Simulation summary

[r²SCAN] Sc4O (Cmce, No. 64): F_vib(50 K) = 41 meV/atom, F_vib(100 K) = 39 meV/atom, F_vib(200 K) = 25 meV/atom, F_vib(298 K) = 2 meV/atom, F_vib(600 K) = -110 meV/atom, F_vib(1000 K) = -318 meV/atom
[r²SCAN] Cs4PaO11C3 (C2/c, No. 15): F_vib(50 K) = 77 meV/atom, F_vib(100 K) = 72 meV/atom, F_vib(200 K) = 54 meV/atom, F_vib(298 K) = 27 meV/atom, F_vib(600 K) = -87 meV/atom, F_vib(1000 K) = -291 meV/atom
[r2SCAN+rVV10] rhombohedral Bi (R-3m, No. 166): F_vib(50 K) = 10 meV/atom, F_vib(100 K) = -1 meV/atom, F_vib(200 K) = -40 meV/atom, F_vib(298 K) = -90 meV/atom, F_vib(600 K) = -291 meV/atom, F_vib(1000 K) = -618 meV/atom
[r²SCAN] CaZrB2O6 (R-3, No. 148): F_vib(50 K) = 96 meV/atom, F_vib(100 K) = 95 meV/atom, F_vib(200 K) = 88 meV/atom, F_vib(298 K) = 75 meV/atom, F_vib(600 K) = 4 meV/atom, F_vib(1000 K) = -140 meV/atom